RaCuFeF7 (space group C2) by r2SCAN+U → net magnetic moment 0.00 μB/atom
BiWO4 (space group Cmcm) by r2SCAN+U → net magnetic moment 0.17 μB/atom
ZrMnGe (space group Pnma) by r2SCAN → net magnetic moment 0.00 μB/atom
MoO2Te (space group P-1) by r2SCAN+U → net magnetic moment 0.00 μB/atom
Na2CoF4 (space group Pbam) by r2SCAN+U → net magnetic moment 0.00 μB/atom
RbCoAsO4 (space group R-3) by r2SCAN+U → net magnetic moment 0.00 μB/atom
Ba3SbO6 (space group P21/c) by r2SCAN → net magnetic moment 0.10 μB/atom
C18H24CuN6O6 (space group P-1) by r2SCAN+rVV10 → net magnetic moment 0.02 μB/atom